DFT results

Calculations on potassium dichloroargentate (P-3m1) with PW91 yield an electron effective mass m* of 0.39 m_0.

With vdW-DF, we obtain for anatase-type SnO2 (I41/amd) an electron effective mass m* of 0.16 m_0. As measured, SnO2 (P42/mnm) has an electron mass of 0.3 m_e (density-of-states).